compound, symmetry, case, theory, result
delafossite silver indium oxide, R-3m, -, SevenNet-l3i5 (machine-learned potential), shear modulus (Hill average) 28.39 GPa; Young's modulus (Hill average) 78.47 GPa; elastic constant C11 152.1 GPa; elastic constant C12 71.03 GPa; elastic constant C13 78.45 GPa; elastic constant C33 275.3 GPa
Ta-Nb-Mo compound TaNb2Mo13, P4/mmm, -, HSE06, energy of mixing from Nb3Mo13 and Ta3Mo13 in the Pm-3m structure -0.106 meV/atom
silver(I) nitrate (AgNO3), P2_12_12, "(001) surface plane, 10.2 Å film", LDA, ionization potential 6.81 eV
Pd-Au-Ag compound Pd6Au2Ag, C2/m, "(001) surface plane, 7.9 Å film", r2SCAN+SOC, density of states within about 0.2 eV of the Fermi level 1.111 states/eV per atom